{"formula": "Ga₂MgRu", "sg": "P2₁/c, monoclinic", "xc": "r²SCAN", "formation energy [eV/atom]": -0.4}
{"formula": "Ti4Ta3NbC8", "sg": "C2/m", "xc": "AM05", "remark": "doubtful: it includes the strain energy of another functional's geometry", "formation energy [eV/atom]": -0.8}
{"formula": "CoIr₂Sc₃", "sg": "Cmmm, orthorhombic", "xc": "r2SCAN+rVV10", "remark": "doubtful: it includes the strain energy of another functional's geometry", "formation energy [eV/atom]": -0.9}
{"formula": "Nb₃Ni₈Rh₄W", "sg": "I4/mmm, tetragonal", "xc": "r²SCAN", "formation energy [eV/atom]": -0.3}
{"formula": "La2Pd2Ge", "sg": "P4/mbm", "xc": "rev-vdW-DF2", "remark": "doubtful: it includes the strain energy of another functional's geometry", "formation energy [eV/atom]": -0.8}
{"formula": "Co₂Si₂Y", "sg": "I4/mmm, tetragonal", "xc": "SCAN+rVV10", "remark": "doubtful: it includes the strain energy of another functional's geometry", "formation energy [eV/atom]": -0.8}
{"formula": "GaLa₂N₃", "sg": "C2/c, monoclinic", "xc": "LDA", "remark": "doubtful: it includes the strain energy of another functional's geometry", "formation energy [eV/atom]": -1.4}
{"formula": "BC₃Sc₃", "sg": "P4/mmm, tetragonal", "xc": "r2SCAN+rVV10", "formation energy [eV/atom]": -0.7}
{"formula": "ScBi7O4S8", "sg": "I4mm", "xc": "r2SCAN+D3(BJ)", "formation energy [eV/atom]": -1.1}
{"formula": "Fe₂RuSn₃", "sg": "Imma, orthorhombic", "xc": "GGA-PBEsol", "formation energy [eV/atom]": -0.1}
{"formula": "Y3Sc3RhPbSi", "sg": "P-6", "xc": "PET-OMAD-S (machine-learned potential)", "formation energy [eV/atom]": -0.7}
{"formula": "Al₈Ir₂Rh", "sg": "Immm, orthorhombic", "xc": "GGA-PBEsol", "formation energy [eV/atom]": -0.6}
{"formula": "AgCNTe", "sg": "Pnnm, orthorhombic", "xc": "r²SCAN", "formation energy [eV/atom]": 0.3}
{"formula": "NiPd₉Sn₂", "sg": "P4/mmm, tetragonal", "xc": "HSE", "remark": "not the ground state; doubtful: it includes the strain energy of another functional's geometry", "formation energy [eV/atom]": -0.4}
{"formula": "Cs₂I₃K", "sg": "P3̄m1, trigonal", "xc": "HSE", "formation energy [eV/atom]": -1.7}
{"formula": "BiMg₄Pd₆Sb", "sg": "C2/m, monoclinic", "xc": "r²SCAN", "formation energy [eV/atom]": -0.6}